| compound | symmetry | theory | volume [Å³ per atom] |
|---|---|---|---|
| HgPbO3 | R3c, #161 | AM05 | 14.2 |